Na2Te2O7 (Imma) | HSE06 | calculated E_g^dir 2.71 eV | calculated E_g (with SOC) 2.70 eV
Ti₂Sn₃O₁₀ (P2₁, no. 4) | HSE06 | net spin moment 0.00 Bohr magnetons per atom
BaGa₄ (I4/mmm, no. 139) | r²SCAN | ρ_calc 6.17 g/cm^3 | formation energy ΔE_cp relative to the most competing phases -121 meV per atom | cohesive energy per atom 3.19 eV atom⁻¹ | electronic density of states at the Fermi level N(E_F) 0.25 per eV per atom
Tb₂NiMnO₆ (P2₁/c, no. 14) | r2SCAN+U (remark: 4f moments left out) | maximum local moment m_max 2.71 μB | magnetisation μ_0M 0.53 T | energy gain of the FM state over the most stable alternative spin configuration 15 meV per magnetic atom